Simulation summary

4H-SiC (P63mc) with O on 2.78% of the Si sites (1.3×10²¹ cm⁻³), periodic array of neutral dopants, site beside 4 C (hexagonal), at the undoped r2SCAN lattice, site symmetry m, no spin-orbit coupling by LAK on r²SCAN geometries (remark: not checked against measurements; another form is close in energy, and other methods may prefer it) => fraction of the conduction band edge state on oxygen 1.9 %, CBM spin splitting (minority − majority) 0.035 eV